First-principles data

PBE run on tetragonal WSi2 [I4/mmm], Ta substituting for W, under -3.6% of biaxial strain in the (001) plane, 1 in 9 finished: electronic density of states near the Fermi level (within about 0.4 eV) = 0.184 states/eV per atom